Formula & System & Theory & Remark & Result \\
\hline
unsupported 6-cation-layer HfO$_2$ (100) slab cleaved from the monoclinic P21/c phase & clean film held at -3% biaxial lattice strain & r2SCAN+rVV10 & not checked against measurements & average metal–oxygen bond distance for surface O bonded to 2 cations 1.97 Å; average Bader charge on surface O atoms bonded to 2 cations -1.23 e; average metal–oxygen bond distance for surface O bonded to 4 cations 2.19 Å; average Bader charge on surface O atoms bonded to 4 cations -1.36 e \\
gas-phase electron–ZnHCl collision process yielding the ZnH⁺ fragment ion, a neutral Cl atom and 2 free electrons & - & PBE0-D3(BJ)//ωB97X-D3(BJ) & not checked against measurements & E$_{th}$ (thermochemical, 0 K) 12.49 eV \\